DFT results

[r2SCAN + spin-orbit coupling] CuYS2 (P2_12_12_1, No. 19) (remark: The undoped crystal's own electrons and holes change the coefficient by 10 μV/K or more up to 10¹⁸ per cm³ at 900 K, and the second set's often at heavier doping and lower temperature too. Those values hang on the gap, and on giving electrons and holes the same relaxation time. r2SCAN usually makes a gap too narrow. HSE06 gives these bands a gap of 2.10 eV): thermopower of the undoped material at 600 K assuming DOS-proportional scattering = -1053 uV/K
[r2SCAN] Au2Pd3Mg4 (C2/m, No. 12), 197Au Mössbauer spectrum: Au Mössbauer ΔE_Q = 1.50 mm/s, zz component of the Au electric-field-gradient tensor in its principal axis system = 13.5 ×10²¹ V/m², asymmetry parameter of the electric field gradient at Au = 0.53